First-principles data

1. Ba3YRhO6 (space group R-3c, No. 167), holes: HSE06 with spin–orbit coupling (remark: The holes are so heavy that they may hop rather than move in bands, which the calculation assumes) Seebeck coefficient at 300 K (doping 1e+18 per cm³) 728 μV/K, Seebeck coefficient at 300 K (doping 1e+19 per cm³) 530 μV/K, Seebeck coefficient at 300 K (doping 1e+20 per cm³) 334 μV/K, Seebeck coefficient at 300 K (doping 1e+21 per cm³) 148 μV/K